## CdCoO2 in R-3m, #166
PBEsol results
formation energy: -0.74 eV/atom

## Ta2GeTe in Imm2, #44
PBE results
remark: doubtful: it includes the strain energy of another functional's geometry
formation energy: 0.03 eV/atom

## InSbTe3 in R3m
PET-OMat-S (machine-learned potential) results
remark: doubtful: it includes the strain energy of another functional's geometry
formation energy: -0.18 eV/atom

## BiSbP2O10 in P-1, #2
PBE results
formation energy: -1.55 eV/atom

## PtNiGeSi in P21
PBEsol results
remark: doubtful: it includes the strain energy of another functional's geometry
formation energy: -0.37 eV/atom

## ordered VTa0.5Nb0.5O4 in Pmm2, #25
LDA results
remark: doubtful: it includes the strain energy of another functional's geometry
formation energy: -2.70 eV/atom

## ordered In0.2Ga0.4Al0.4As in Cm, #8
PBE results
formation energy: -0.37 eV/atom

## NbSn2Se6 in C2/m, #12
PET-OMat-S (machine-learned potential) results
remark: doubtful: it includes the strain energy of another functional's geometry
formation energy: -0.43 eV/atom